DFT results

crystal & system & method & remark & permeation barrier (highest point on the lowest-barrier path through the glass, relative to the free gas) [eV] & migration barrier from the lowest-energy site to the highest saddle point on the most favorable path through the glass [eV] \\
\hline
organosilicate glass (SiCOH) with two methyl groups to three Si (modelled as Si27C18O45H54) & one CO2 molecule, at one cell's bottleneck, centred 1.94 Å from the nearest atom of the undisturbed glass, closest contact O to H 2.41 Å & PBE0-D3(BJ) on r²SCAN+rVV10 geometries & not checked against measurements; the glass is a bond-switching model; what the saddle joins is unconfirmed; the top is approximate, as no saddle converged & -0.15 & 0.15 \\
amorphous SiO2 & one HCl molecule, at one cell's bottleneck, in a ring of 9 Si and 9 O atoms, centred 2.05 Å from the nearest atom of the undisturbed glass, closest contact H to O 1.70 Å & rev-vdW-DF2 on r²SCAN+rVV10 geometries & not checked against measurements; a learned potential made the glass & 1.35 & 1.81 \\